DFT results

When Cr on Si's site in 4H-SiC [P63mc] (4H polytype, charge -1, spin 3/2, on the quasi-cubic site of Si, about Cs symmetry, nucleus: Si with 4 C at 1.86 to 1.91 Å, 3.13 Å from the atom with the most spin) is calculated with HSE, the site spin magnetisation (Voronoi-cell integration) is 0.020 electrons, the s-projected spin magnetization within the atom's PAW sphere is 0.004 electrons, the net p-electron spin within the atom's projector augmented-wave sphere is 0.006 electrons and the d-orbital spin population in the atom's PAW sphere is 0.002 electrons.